Calculated properties

[transition-state theory on optB88-vdW//r2SCAN+rVV10] OH-terminated amorphous HfO₂ (6.7 OH nm⁻²), reaction AlMe2(OiPr) → AlMe(OiPr)* + Me* (AlMe2(OiPr) = isopropoxodimethylaluminium), 1.19 nm² cell, gas at 10 Pa (remark: r2SCAN+rVV10 missed its lab check on sticking probabilities; includes a rearrangement of the surface; one patch of a glass that a learned potential made; with estimated vibrations): log10 of the forward rate constant from the adsorbed state (s⁻¹) at 250 °C = 4.7
[transition-state theory on rev-vdW-DF2//r2SCAN+rVV10] bare tungsten(110), reaction Hf(NMe2)4 → Hf(NMe2)3* + NMe2* (Hf(NMe2)4 = tetrakis(dimethylamido)hafnium) at a full inhibitor layer of hexanethiol (bound by HexSH → C6H13S* + ½ H2; 6.1 per nm²), 1.48 nm² cell, gas at 10 Pa (remark: not checked against measurements; from a constrained structure, not a true saddle; the inhibitors move aside, over an unknown barrier; with estimated vibrations): log10 of the forward rate constant from the adsorbed state (s⁻¹) at 250 °C = -118.6